We ran TM on MnRu2Sb in Fm-3m and found that its total magnetic moment per atom is 1.01 μB per atom.

When the hafnium niobium oxide HfNbO4 in I-4m2, #119 is calculated with MACE-MPA-0 (machine-learned potential), the lowest optical-branch frequency at the BZ center (negative for an imaginary mode) is 77.06 1/cm.

When the gallium aluminum nitride GaAlN2 in P-4m2, #115 is calculated with HLE16, the calculated smallest valence-to-conduction band gap at the same k-point is 3.496 eV.

We ran DFT-PBEsol on L12 Pt3Sn in Pm-3m (-2% biaxial strain in the (001) plane) and found that its electronic density of states near the Fermi level (within about 0.2 eV) is 0.286 states/eV per atom, its Fermi-surface average of vF is 3.314 10⁵ m/s, its E_strained − E_unstrained is 11.00 meV per atom and its average in-plane stress (σxx + σyy)/2 (tensile > 0) is -5.809 GPa.